Simulation summary

Q: What does DFT (LDA) give for Ni₃Ga (Fm3̄m)?
A: The mean atomic volume is 10.8 Å³ per atom.

Q: What does DFT-PBEsol give for CrRuP (Pnma) (+1.6% (001) biaxial strain)?
A: The mean atomic volume is 13.0 Å³ per atom.

Task: estimate the DFT-r2SCAN result for MgBi₂O₆ (P3̄1m).
Answer: mean atomic volume 12.9 Å³ per atom

Task: estimate the DFT-r2SCAN result for Ba₂SrMgTe₄ (P2/m).
Answer: mean atomic volume 37.8 Å³ per atom